Calculated properties

gaseous CoH(CO)2, name: dicarbonylhydridocobalt by r2SCAN-D4//ωB97X-D3(BJ) (remark: not checked against measurements; the double hybrid and the other functionals disagree) -> adiabatic electron affinity 1.73 eV, anion vertical detachment energy 2.39 eV
gaseous OtBu, name: tert-butoxyl radical by B2GP-PLYP-D3(BJ)//ωB97X-D3(BJ) -> adiabatic electron affinity 1.83 eV
gaseous RuCp, name: (cyclopentadienyl)ruthenium by r2SCAN-D4//ωB97X-D3(BJ) (remark: not checked against measurements; a ground state's spin is unsure) -> adiabatic electron affinity 0.70 eV, anion vertical detachment energy 1.05 eV
gaseous SiF4(thf), name: tetrafluoro(tetrahydrofuran)silicon by PBE0-D3(BJ)//ωB97X-D3(BJ) (remark: not checked against measurements; the ion is at best metastable; a dipole-bound anion wouldn't show in this basis) -> adiabatic electron affinity (the anion is in loosely held pieces) -0.12 eV
gaseous VEtCl2, name: dichloro(ethyl)vanadium by ωB97M-V//ωB97X-D3(BJ) (remark: not checked against measurements) -> adiabatic electron affinity (the anion is rearranged) 2.08 eV
gaseous Ru(PH3), name: (phosphine)ruthenium by r2SCAN-D4//ωB97X-D3(BJ) (remark: not checked against measurements; a species has a lower, rearranged form; a ground state's spin is unsure) -> adiabatic electron affinity 0.99 eV
gaseous AlH2(NiPr2), name: (diisopropylamido)dihydridoaluminium by B2GP-PLYP-D3(BJ)//ωB97X-D3(BJ) (remark: not checked against measurements; the ion is at best metastable) -> adiabatic electron affinity -0.12 eV, anion vertical detachment energy 0.58 eV
gaseous Ru(NH2)2, name: diamidoruthenium by B2GP-PLYP-D3(BJ)//ωB97X-D3(BJ) (remark: not checked against measurements; a ground state's spin is unsure; a structure keeps a stray imaginary mode) -> adiabatic electron affinity 1.17 eV